Si: the Si(001) surface with 1 As, 1 P and 3 H added, structure 93a416 / PBEsol / E − E_initial -3.85 eV